| Compound | Symmetry | Case | Theory | Remark | Surface energy γ [J/m2] | experimental value |
|---|---|---|---|---|---|---|
| monoclinic Li2ZnGeO4(032) surface | Pc | - | r²SCAN | may be polar | 0.97 | - |
| orthorhombic MgAl2GeN4(100) surface | Pmn21 | - | r²SCAN | - | 2.20 | - |
| orthorhombic Sr2Zn3Sn6(010) surface | Cmcm | - | r²SCAN | - | 0.55 | - |
| 19H-SiC(01-11) surface | - | - | r²SCAN | may be polar | 3.51 | SiC (phase not stated): mean surface energy 2.8 J/m² (ceramic) |
| MnAlB | Cmcm | (010) surface | r²SCAN | - | 1.31 | - |
| MoPd8 | I4/mmm | (301) surface | r²SCAN | - | 1.69 | - |
| cubic Sc4Pt7Ga6(111) surface | Im-3m | - | r²SCAN | - | 1.56 | - |
| GeI2Cl2 | C2/c | (31-2) surface | r2SCAN+rVV10 | - | 0.11 | - |
| orthorhombic ZrTiZnN(130) surface | Cmcm | - | r²SCAN | - | 1.93 | - |
| monoclinic Ag3ZrTe4(10-1) surface | Pm | - | r²SCAN | perhaps lowered by a distortion | 0.16 | - |
| hexagonal SrP(10-11) surface | P-62m | - | r²SCAN | may be polar | 0.82 | - |
| CdSnSb2 | I-42d | (312) surface | r²SCAN | - | 0.50 | - |
| LiGeBO4 | I-4 | (103) surface | r²SCAN | may be polar | 1.66 | - |
| LiCaN | Pnma | (100) surface | r²SCAN | - | 0.91 | - |
| ZrTe | P-6m2 | (10-11) surface | r²SCAN | - | 1.10 | - |
| monoclinic In2AlPS3(11-1) surface | Cm | - | r2SCAN+rVV10 | - | 0.63 | - |